DFT results

Q: What does HSE06 on r2SCAN geometries give for a Zn atom (bonded to 4 O; 3.03 Å from the defect) at interstitial H (charge +1; as a hydroxyl; nearest metals Ga at 2.3 Å, Ga at 2.3 Å, Zn at 2.4 Å, Ga at 2.7 Å and Zn at 3.0 Å) in amorphous gallium zinc oxide with an atomic Ga:Zn ratio of 1:1 (remark: such values missed their lab check; a learned potential made the glass; includes a lasting rearrangement of the glass; the sign means little, as η is near 1)?
A: The quadrupole coupling C_Q of ⁶⁷Zn is -20.9 MHz.

Q: What does HSE06 on r2SCAN geometries give for a Zn atom (bonded to 4 O; 3.39 Å from the defect) at interstitial H (charge +1; as a hydroxyl; nearest metals Zn at 2.3 Å, Zn at 2.5 Å, Zn at 2.5 Å, Zn at 2.5 Å and In at 2.6 Å) in amorphous indium zinc oxide with an atomic In:Zn ratio of 1:3 (remark: such values missed their lab check; a learned potential made the glass)?
A: The quadrupole coupling C_Q of ⁶⁷Zn is 15.1 MHz.

Task: estimate the HSE06 on r2SCAN geometries result for a Zn atom (bonded to 4 O; 3.54 Å from the defect) at an O vacancy (charge +2; the missing O was bonded to 1 In and 3 Zn; nearest metals Zn at 2.2 Å, Zn at 2.2 Å, Zn at 2.3 Å, In at 2.4 Å and Zn at 3.0 Å) in In-Ga-Zn oxide (amorphous, 1:3:6 metal atomic ratio) (remark: such values missed their lab check; a learned potential made the glass; includes a lasting rearrangement of the glass).
Answer: quadrupole coupling C_Q of ⁶⁷Zn 13.8 MHz

Q: What does DFT-r2SCAN give for a Zn atom (bonded to 4 O; 3.95 Å from the defect) at an O vacancy holding one H (charge +1; as H on metal; the missing O was bonded to 3 In and 1 Zn; nearest metals In at 2.0 Å, In at 2.1 Å, Zn at 2.5 Å, In at 2.6 Å and Zn at 3.2 Å) in amorphous In-Ga-Zn oxide (In:Ga:Zn = 2:1:3) (remark: such values missed their lab check; a learned potential made the glass)?
A: The quadrupole coupling C_Q of ⁶⁷Zn is -25.0 MHz and the field-gradient asymmetry η is 0.80.

Q: What does LAK on r2SCAN geometries give for a Zn atom (bonded to 5 O; to 4 O without the defect; 3.79 Å from the defect) at interstitial H (charge +1; as a hydroxyl; nearest metals Zn at 2.4 Å, In at 2.6 Å, In at 2.7 Å, In at 2.7 Å and Zn at 3.0 Å) in amorphous indium zinc oxide with an atomic In:Zn ratio of 2:1 (remark: such values missed their lab check; a learned potential made the glass; includes a lasting rearrangement of the glass)?
A: The quadrupole coupling C_Q of ⁶⁷Zn is 20.2 MHz.

Q: What does HSE06 on r2SCAN geometries give for a Zn atom (bonded to 3 O at 1.89 to 1.93 Å) in amorphous gallium zinc oxide with an atomic Ga:Zn ratio of 1:5 (defect-free, quenched sample 5) (remark: such values missed their lab check; a learned potential made the glass)?
A: The quadrupole coupling C_Q of ⁶⁷Zn is 52.5 MHz.

Q: What does HSE06 on r2SCAN geometries give for a Zn atom (bonded to 4 O; 3.39 Å from the defect) at an O vacancy holding two H (charge +2; as one H on metal and a hydroxyl; the missing O was bonded to 2 Ga and 1 Zn; nearest metals Zn at 1.7 Å, Ga at 1.8 Å, Ga at 3.1 Å, Ga at 3.3 Å and Ga at 3.3 Å) in amorphous gallium zinc oxide with an atomic Ga:Zn ratio of 2:1 (remark: such values missed their lab check; a learned potential made the glass; includes a lasting rearrangement of the glass)?
A: The quadrupole coupling C_Q of ⁶⁷Zn is 28.1 MHz.

Task: estimate the HSE06 on r2SCAN geometries result for a Zn atom (neighbours O at 1.89, 1.90, 1.91 and 2.26 Å; nearest metal Zn at 2.89 Å; 2.17 Å from the defect) at interstitial H (charge +1; as a hydroxyl; nearest metals Zn at 2.2 Å, Zn at 2.4 Å, Zn at 2.4 Å, Zn at 2.7 Å and In at 2.7 Å) in amorphous indium zinc oxide with an atomic In:Zn ratio of 1:5 (remark: such values missed their lab check; a learned potential made the glass; includes a lasting rearrangement of the glass).
Answer: quadrupole coupling C_Q of ⁶⁷Zn 38.4 MHz and field-gradient asymmetry η 0.45

Q: What does LAK on r2SCAN geometries give for a Zn atom (bonded to 5 O; 3.75 Å from the defect) at interstitial H (charge -1; as a hydroxyl; nearest metals Zn at 2.2 Å, Zn at 2.5 Å, Zn at 2.6 Å, In at 2.8 Å and In at 2.9 Å) in amorphous indium zinc oxide with an atomic In:Zn ratio of 1:2 (remark: such values missed their lab check; a learned potential made the glass; it may ionize in a larger cell; metals trap two of the electrons, and in HSE06 such forms are almost never as stable as charge +1; the sign means little, as η is near 1)?
A: The quadrupole coupling C_Q of ⁶⁷Zn is -12.9 MHz.

Task: estimate the DFT-r2SCAN result for a Zn atom (bonded to 4 O; 3.27 Å from the defect) at an O vacancy holding one H (charge -1; as H on metal; the missing O was bonded to 1 In, 1 Ga and 1 Zn; nearest metals Ga at 1.5 Å, Zn at 1.7 Å, In at 2.3 Å, Zn at 3.0 Å and Zn at 3.3 Å) in InGaZnO$_4$ in a low-density amorphous state at 5.24 g/cm³ (remark: such values missed their lab check; a learned potential made the glass; it may ionize in a larger cell; metals trap two of the electrons, and in HSE06 such forms are almost never as stable as charge +1).
Answer: quadrupole coupling C_Q of ⁶⁷Zn 19.7 MHz and field-gradient asymmetry η 0.50

Task: estimate the DFT-r2SCAN result for a Zn atom (bonded to 4 O; 3.68 Å from the defect) at an O vacancy (charge +2; the missing O was bonded to 2 In and 1 Ga; nearest metals In at 2.2 Å, Ga at 2.8 Å, In at 3.0 Å, Zn at 3.2 Å and Ga at 3.3 Å) in In-Ga-Zn oxide (amorphous, 1:3:2 metal atomic ratio) (remark: such values missed their lab check; a learned potential made the glass).
Answer: quadrupole coupling C_Q of ⁶⁷Zn 26.4 MHz and field-gradient asymmetry η 0.69

Q: What does HSE06 on r2SCAN geometries give for a Zn atom (bonded to 4 O; 3.84 Å from the defect) at an O vacancy (charge 0; the missing O was bonded to 1 In, 1 Ga and 2 Zn; nearest metals Ga at 1.6 Å, Zn at 1.7 Å, In at 2.1 Å, Zn at 2.6 Å and Ga at 3.3 Å) in In-Ga-Zn oxide (amorphous, 1:1:4 metal atomic ratio) (remark: such values missed their lab check; a learned potential made the glass)?
A: The quadrupole coupling C_Q of ⁶⁷Zn is -26.6 MHz.

Task: estimate the HSE06 on r2SCAN geometries result for a Zn atom (bonded to 4 O; 3.49 Å from the defect) at an O vacancy (charge 0; the missing O was bonded to 1 Ga and 3 Zn; nearest metals Zn at 1.4 Å, Ga at 1.7 Å, Zn at 2.5 Å, Zn at 2.7 Å and Zn at 2.8 Å) in amorphous gallium zinc oxide with an atomic Ga:Zn ratio of 1:2 (remark: such values missed their lab check; a learned potential made the glass; the sign means little, as η is near 1).
Answer: quadrupole coupling C_Q of ⁶⁷Zn 22.3 MHz

Q: What does DFT-r2SCAN give for a Zn atom (bonded to 4 O; 3.46 Å from the defect) at interstitial H (charge -1; as H on metal; nearest metals Zn at 1.7 Å, Zn at 1.7 Å, Zn at 2.1 Å, In at 3.4 Å and Zn at 3.5 Å) in amorphous In-Zn oxide (In:Zn = 1:1) (remark: such values missed their lab check; a learned potential made the glass; usually not the lowest form at this charge; includes a lasting rearrangement of the glass)?
A: The quadrupole coupling C_Q of ⁶⁷Zn is 26.4 MHz and the field-gradient asymmetry η is 0.29.

Q: What does HSE06 on r2SCAN geometries give for a Zn atom (bonded to 4 O; 3.23 Å from the defect) at an O vacancy holding one H (charge -1; as H on metal; the missing O was bonded to 2 Ga and 1 Zn; nearest metals Ga at 1.5 Å, Ga at 1.5 Å, Zn at 2.1 Å, Zn at 3.5 Å and Zn at 3.6 Å) in In-Ga-Zn oxide (amorphous, 1:4:1 metal atomic ratio) (remark: such values missed their lab check; a learned potential made the glass; metals trap two of the electrons, and in HSE06 such forms are almost never as stable as charge +1)?
A: The quadrupole coupling C_Q of ⁶⁷Zn is 16.2 MHz.